Computed values

## SrLaCu₂Sb₂ in P-3m1
r2SCAN results
electronic DOS in a window of about ±0.4 eV centered on the Fermi energy: 0.351 states/eV per atom

## W₂Ru₂Cu₃Ni in Fmmm
HSE06 results
theoretical bandgap: 0.00 eV

## (010)-oriented Mg₂Rh₃In surface in Cmmm, 13.2 Å film
HSEsol results
electronic DOS in a window of about ±0.2 eV centered on the Fermi energy: 0.386 states/eV per atom

## strontium triarsenide in C2/m, Si_{As} (3-fold site), 1 in 48
r2SCAN results
unit-cell parameter a: 9.667 Å
lattice constant b: 7.688 Å
c lattice constant: 5.937 Å
average bond length at the dopant site (3 nearest neighbors): 2.405 Å
lattice volume change on a per-atom basis: -0.259 %

## (001)-oriented cesium borohydride surface in F-43m, 14.4 Å film
r2SCAN+rVV10 results
surface energy γ: 0.15 J/m²

## 2H-SnS2 in P-3m1, V substituting for Sn, 1 in 9
HSE06+D3(BJ) results
theoretical HOMO-LUMO gap: 0.000 eV
largest atomic spin magnetic moment: 1.518 μ_B

## (110)-oriented NbMo surface in Pm-3m, 6.8 Å film
PET-OMAD-S (machine-learned potential) results
surface energy γ: 2.73 J/m²

## (0001)-oriented Ba₃IrC₃N₃ surface in P6₃/m, 11.4 Å film
HSE06 results
remark: doubtful: it includes the strain energy of another functional's geometry
surface energy γ: 0.55 J/m²

## Ca₄MgAg₃ in P4/mmm, Mg_{Ca}×, 32-atom cell
PBEsol results
electronic DOS in a window of about ±0.4 eV centered on the Fermi energy: 0.696 states/eV per atom

## NaAgO in Cmme, Co substituting for Ag, 1 in 8
HSE06 results
remark: doubtful: it includes the strain energy of another functional's geometry
substitutional energy: -1.18 eV

## MgTi₂Pd₉ in P4/mmm, Pd_{Mg}×, 48-atom cell, from the pure elements
PBEsol results
remark: doubtful
defect formation enthalpy ΔHf: 2.00 eV

## Zr6GaAl in P-6m2, neutral Al-on-Ga antisite, 48-atom cell
PBEsol results
electronic DOS in a window of about ±0.4 eV centered on the Fermi energy: 0.878 states/eV per atom

## B4 magnesium selenide, Na_{Mg}, 1 in 18
r2SCAN results
M_tot per cell: 1 μ_B
largest atomic spin magnetic moment: 0.153 μ_B

## CoPd2CuO in P4/mmm
r2SCAN-L results
electronic DOS in a window of about ±0.4 eV centered on the Fermi energy: 0.662 states/eV per atom
spin polarization around the Fermi energy: -53.18 %
largest atomic spin magnetic moment: 1.462 μ_B

## Hf4TiSSe9 in Cm, sheet, 1 layer
vdW-DF3-opt1 results
theoretical minimum direct energy gap: 0.202 eV

## W₅MoAlNi in Pmm2
OFR2 results
V/N: 14.8 Å3/atom

## RuCo₄InGa₂ in I4/mmm
PET-OMat-S (machine-learned potential) results
Debye temperature (elastic): 359.7 K

## MgPt₅Pd₂ in C2/m, In_{Pd}, 1 in 8
PBEsol results
remark: doubtful
substitutional energy: -1.27 eV

## Ca₂AuO₂Br in R-3m, Au_{Br}×, 24-atom cell
DD-r2SCANH results
theoretical max. energy gap near EF: 4.678 eV
theoretical HOMO-LUMO gap: 4.678 eV

## In4AlP3SbAs in Cm
HSE06 results
V/N: 26.7 Å3/atom

## MgZnO₂ in Cm, V_{O}× (site 1 of 6), 36-atom cell, from the pure elements
PBEsol results
defect formation enthalpy ΔHf: 5.41 eV

## (10-10)-oriented Hf₆Si₂P surface in P-62m, 6.2 Å film
r2SCAN results
electronic DOS in a window of about ±0.2 eV centered on the Fermi energy: 1.058 states/eV per atom

## (0001)-oriented La₂Pd₆P surface in R-3m, 17.0 Å film
r2SCAN results
surface energy γ: 1.03 J/m²

## Ir₃Co in Pmmm
r2SCAN results
electronic DOS in a window of about ±0.4 eV centered on the Fermi energy: 0.957 states/eV per atom
spin polarization around the Fermi energy: -10.17 %
largest atomic spin magnetic moment: 1.870 μ_B